First-principles data

PBEsol+D3 predicts that AuSnSb (F-43m) has an elastic constant C44 of 8.71 GPa, a Poisson's ratio (Hill average) of 0.420, a longitudinal speed of sound in a polycrystal of 3.256 km/s, a transverse speed of sound in a polycrystal of 1.212 km/s and an elastic Debye temperature of 140.4 K.

HSE06 hybrid DFT predicts that SrCu2Sn (#166) (remark: doubtful: it includes the strain energy of another functional's geometry) has an energy of formation of -0.32 eV/atom.

r2SCAN+D3(BJ)-ATM predicts that CsOsF6 (R-3) (-1.5% uniaxial strain along [1-100]) has a largest spin moment on one atom of 1.673 μB, an energy relative to the unstrained cell of 0.391 meV/atom and a uniaxial stress, positive in tension of -0.503 GPa.

optB88-vdW predicts that W2AlC (#194) (biaxial ε_∥ = -1.5%, (10-10) plane) has a volume of 13.1 Å³/atom.

r2SCAN meta-GGA predicts that AlBN2 (#160) (P = 1.5 GPa) (remark: without LO-TO splitting) has a top optical phonon of 1030 cm-1.

HSE06 hybrid DFT predicts that ordered Sc0.75Al0.25N (#221) (biaxial ε_∥ = +3%, (001) plane) has a density of 4.043 g/cm³, a mean distance to the nearest neighbour of 2.168 Å, a shortest distance from N to its first shell of neighbours of 2.168 Å, a longest distance from N to its first shell of neighbours of 2.271 Å and a strain normal to the (001) plane of -1.688 %.

r2SCAN meta-GGA gives BaSr2ZrSn2O9 (#156) a mean electron mass of 0.35 m_e.

DFT (PBEsol) predicts that Mo2GaC MAX phase (P63/mmc) (+2% uniaxial strain along [1-100]) (remark: without LO-TO splitting) has a top optical phonon of 625 cm-1.